{"formula": "TiSiO4", "sg": "I-4", "xc": "GGA-PBE", "unit-cell parameter a [angstrom]": 5.620, "lattice parameter c [angstrom]": 7.949}
{"formula": "Ga2Al2SnO8", "sg": "#12", "case": "P_O center (next to 2 Al and 1 Sn), with 4.17% phosphorus", "xc": "GGA-PBE", "unit-cell parameter a [angstrom]": 12.02, "cell parameter along the b axis [angstrom]": 3.131, "lattice parameter c [angstrom]": 9.601, "mean dopant–neighbour distance over the 3 closest atoms [angstrom]": 2.320, "volumetric strain based on volume per atom [%]": 4.597}
{"formula": "Ge3Si5", "sg": "#6", "case": "Ga_Si center (site 5 of 5), 1-in-20 replacement", "xc": "GGA-PBE", "unit-cell parameter a [angstrom]": 6.838, "cell parameter along the b axis [angstrom]": 3.956, "lattice parameter c [angstrom]": 6.839, "mean dopant–neighbour distance over the 4 closest atoms [angstrom]": 2.445, "volumetric strain based on volume per atom [%]": 0.659}
{"formula": "Ti5C2N3", "sg": "#166", "xc": "GGA-PBEsol", "unit-cell parameter a [angstrom]": 2.997, "lattice parameter c [angstrom]": 36.74}